{"compound": "the gas-phase dissociative electron attachment e⁻ + MgEt(OH) → Mg(OH)⁻ + C2H5", "method": "B2GP-PLYP-D3(BJ)//ωB97X-D3(BJ)", "remark": "not checked against measurements", "thermochemical onset at 0 K [eV]": 1.30}
{"compound": "amorphous Al2O3 with 7.2 OH/nm²", "system": "reaction O-H* + Mo(NMe2)4 → O-Mo(NMe2)3* + HNMe2 (Mo(NMe2)4 = tetrakis(dimethylamido)molybdenum) at a full inhibitor layer of (dimethylamino)trimethylsilane (bound by SiMe3(NMe2) + H* → SiC3H9* + C2H7N; 2.7 per nm²), less one molecule per cell,, 10 Pa gas pressure, 1.11 nm² cell", "method": "transition-state theory on HSE06-D3(BJ)//r2SCAN+rVV10", "remark": "not checked against measurements; its electronic state is in doubt; one patch of a glass that a learned potential made; the slab has a lower form; with estimated vibrations", "Arrhenius parameter E_a for the rate constant from the adsorbed state at 250 °C [eV]": 1.11, "log10 of the first-order rate constant for reaction of the adsorbed species, in s⁻¹, at 250 °C": -0.5, "log10 of the back-reaction rate constant in s⁻¹ at 250 °C": 6.4, "lg of the reactive collision probability at the surface at 250 °C": -10.5}
{"compound": "a shorted capacitor of polar (Pca21) Hf0.5Zr0.5O2 (111) between Ir(111) electrodes", "system": "4 cation planes thick, ordered alloy, fcc Ir strained to fit the film, abrupt single-domain model, polarization counted from cubic fluorite, at the interface that the polarization points away from", "method": "r2SCAN+rVV10", "remark": "not checked against measurements", "N_contacts/A for O(film)–Ir(electrode) [per nm²]": 8.8, "minimum distance between O in the film and Ir in the electrode [angstrom]": 1.98, "mean interfacial bond length between film O and electrode Ir [angstrom]": 2.14, "N_contacts/A for Hf(film)–Ir(electrode) [per nm²]": 15.5, "minimum distance between Hf in the film and Ir in the electrode [angstrom]": 2.98, "mean interfacial bond length between film Hf and electrode Ir [angstrom]": 3.45}
{"compound": "reaction Si3H8* + Cl* → SiH3SiH2SiH2* + HCl* on Si-terminated ZrSi2(021) (axes c < a < b)", "method": "RPBE//rev-vdW-DF2", "remark": "a pose with a barely broken bond is lower; a lower minimum lies just before the saddle; probably too high; only an estimate, as no saddle converged; further bonds break past the saddle", "activation barrier from reactants adsorbed at infinite separation [eV]": 0.81}